Calculated properties

a-InGaZnO4 cooled at a rate of 3 × 10¹² K/s, Zn atom (with a share of the trapped electrons; neighbours O at 2.01, 2.02 and 2.04 Å; nearest metal In at 2.65 Å; 1.52 Å from the defect) at an O vacancy (charge 0; the missing O was bonded to 2 In, 1 Ga and 1 Zn; nearest metals Zn at 1.5 Å, In at 1.9 Å, Ga at 2.1 Å, In at 3.0 Å and Ga at 3.6 Å) by r2SCAN ΔSCF (remark: not checked against measurements; a learned potential made the glass; includes a lasting rearrangement of the glass) → XPS chemical shift ΔEb of the Zn 2p level relative to its mean in the defect-free film -0.02 eV